freestanding Hf₀.₅Zr₀.₅O₂ membrane with (010) faces and 6 cation layers, derived from the monoclinic P21/c polymorph, alternating Hf and Zr planes, 1 O per surface per 27 Å² cell replaced by 2 Cl each | r²SCAN+rVV10 (remark: not checked against measurements; the k-mesh can miss a band edge) | depth of the valence band maximum below the higher of the two surface vacuum levels 7.81 eV | ionisation energy on the lower-vacuum-level side 7.41 eV | χ (face with higher E_vac) 4.27 eV | EA (lower-vacuum-level face) 3.86 eV | computed Eg (counting any surface states) 3.55 eV
freestanding ZrO₂ membrane with (011) faces and 8 cation layers, derived from the monoclinic P21/c polymorph, relaxed in-plane lattice parameters, as-cut surface areas, clean surfaces | HSE06 on r²SCAN+rVV10 geometries (remark: not checked against measurements; the k-mesh can miss a band edge) | two-surface average ionization energy (IE) 7.16 eV | χ (mean of both faces) 1.79 eV | computed Eg (counting any surface states) 5.37 eV
substrate-free HfO₂ film 6 cation layers thick, cut parallel to the (001) plane of the non-polar Pbcn crystal, Miller indices referred to a 4.9 × 5.7 × 5.2 Å cell, 1 H₂O adsorbed per 28 Å² surface cell on each side | one-shot HSE06 on r²SCAN+rVV10 orbitals and geometries (remark: not checked against measurements; sensitive to the arrangement of H; the k-mesh can miss a band edge) | two-surface average ionization energy (IE) 7.26 eV | χ (mean of both faces) 1.17 eV | computed Eg (counting any surface states) 6.08 eV